GGA-PBE predicts that Ni3Al4 (C2/m) has a volume of 14.5 Å³/atom.